Simulation summary

- Cr4IrCoSi2 (P-4m2): SevenNet-l3i5 (machine-learned potential) bulk modulus B 261 GPa
- Zr3Se2Te4 (P-3m1): rVV10 electronic density of states near the Fermi level (within about 0.2 eV) 0.315 states/eV per atom, isotropic shear modulus μ (Hill approximation) 19.97 GPa, modulus of elasticity (Hill average) 49.37 GPa, elastic stiffness constant C11 78.78 GPa, elastic stiffness constant C12 17.47 GPa, elastic stiffness constant C13 14.09 GPa
- HfZr3Se12 (Cm), -3% uniaxial strain along [010]: r2SCAN meta-GGA hole conductivity effective mass (directional harmonic mean) 0.451 mₑ
- LuCu3P2 (P-3m1): r2SCAN+rVV10+SOC E_f -0.6 eV/atom